First-principles data

r²SCAN run on (100) FeCoSi₂ surface (P2₁) finished: molecular H₂O adsorption energy (DFT, r2SCAN) = -0.65 eV